Computed values

formula; symmetry; system; theory; remark; bulk elastic modulus [GPa]
HfH2S2; C2/m, No. 12; at the lattice parameters of HfH2Se2; r2SCAN+D3(BJ); -; 13
MnZnF4; P-1, No. 2; -; HSE06 hybrid DFT; not the ground state; 91
BeZnSeTe; I-4m2, No. 119; -; PET-OMAD-S (machine-learned potential); -; 60
D022 VPt3; I4/mmm; -; PET-OMat-S (machine-learned potential); -; 240
Y5O; R-3m; -; r2SCAN meta-GGA; -; 53
HfCr4Al3; P4/mmm, No. 123; -; PET-OMat-S (machine-learned potential); -; 112
Ti3Ga4; Immm, No. 71; -; PET-OMat-S (machine-learned potential); -; 110
Y2Co5Sb2; P4/mmm, No. 123; -; DFT-LDA; -; 131
TlOBr; Pmmn; -; PET-OMAD-S+D3(BJ) (machine-learned potential); -; 37
Cr4CoRh; F-43m, No. 216; -; SevenNet-l3i5 (machine-learned potential); -; 203
Rb2MgCdF6; Fm-3m; -; r2SCAN meta-GGA; -; 73
ordered Li0.5Na0.5IrO3; R3, No. 146; -; MACE-MPA-0 (machine-learned potential); -; 155
ordered Hf0.5Zr0.5SeTe; C2/m, No. 12; -; r2SCAN+D3(BJ); -; 28
MgHgZnS3; P3m1; -; DFT (PBEsol); -; 64
LiAgMoO4; I-4, No. 82; -; DFT (PBEsol); -; 39
Pd4AgAu2; C2, No. 5; atomic ordering with C2 symmetry; EAM (force field); -; 171